DFT results

Within r2SCAN, Zn2SiO4-II is found to have a computed band gap of 3.4 eV. In experiments on Zn2SiO4 (willemite, R-3), the band gap is 5.4 eV.